Simulation summary

According to DFT (r2SCAN), the complex formed by aluminum incorporated on the zirconium sublattice and the hydrogen interstitial in m-zirconium dioxide (defect charge of -2) (remark: such values missed their lab check, which had only other elements) has an initial-state Zr 3d core-level shift ΔE_B with respect to the perfect crystal for the atom at 1.9 Å from the defect centre of -0.53 eV, an initial-state Zr 3d core-level shift ΔE_B with respect to the perfect crystal for the atom at 2.2 Å from the defect centre of -0.37 eV, an initial-state Zr 3d core-level shift ΔE_B with respect to the perfect crystal for the atom at 2.4 Å from the defect centre of -0.37 eV and an initial-state Zr 3d core-level shift ΔE_B with respect to the perfect crystal for the atom at 4.2 Å from the defect centre of -0.53 eV.

At the DFT (r2SCAN) level, an oxygen divacancy in HZO (space group No. 7) (polar orthorhombic polymorph, Hf/Zr ordered on alternate (001) planes, net charge -2, on O sites with coordination shells [2 Hf at 2.04–2.13 Å + 1 Zr at 2.17 Å] and [2 Hf at 2.13–2.25 Å + 2 Zr at 2.13–2.26 Å]) (remark: such values missed their lab check, which had only other elements) shows an initial-state Zr 3d core-level shift ΔE_B with respect to the perfect crystal for the atom at 2.1 Å from the defect centre of -1.07 eV, an initial-state Zr 3d core-level shift ΔE_B with respect to the perfect crystal for the atom at 2.5 Å from the defect centre of -1.18 eV and an initial-state Zr 3d core-level shift ΔE_B with respect to the perfect crystal for the atom at 3.2 Å from the defect centre of -0.73 eV.